Computed values

With DFT (LDA), we obtain for ReSeTe in P-1 (remark: doubtful: it includes the strain energy of another functional's geometry) a formation energy of -0.2 eV per atom.
With DFT-r2SCAN, we obtain for Cd<sub>11</sub>Mn<sub>3</sub> in C2/m (remark: doubtful: it includes the strain energy of another functional's geometry) a formation energy of 0.1 eV per atom.
With GAM, we obtain for LiAgHgTaTe4 in P222 (remark: doubtful: it includes the strain energy of another functional's geometry) a formation energy of -0.1 eV per atom.
Calculations on SnCs<sub>2</sub>F<sub>6</sub> in Fm-3m with DFT-r2SCAN yield a formation energy of -3.0 eV per atom.
With DFT (LDA), we obtain for NiGe in C2/m (remark: doubtful: it includes the strain energy of another functional's geometry) a formation energy of -0.2 eV per atom.
With DFT-HSE06, we obtain for Ga<sub>3</sub>In<sub>3</sub>PSb<sub>5</sub> in Pmm2 (remark: doubtful: it includes the strain energy of another functional's geometry) a formation energy of 0.0 eV per atom.
Calculations on Fe<sub>7</sub>Sc<sub>4</sub>P<sub>2</sub> in Pbam with DFT-PBE yield a formation energy of -0.4 eV per atom.
Calculations on Co6Cu2AgAl6 in Fmmm with DFT-r2SCAN (remark: doubtful: it includes the strain energy of another functional's geometry) yield a formation energy of -0.2 eV per atom.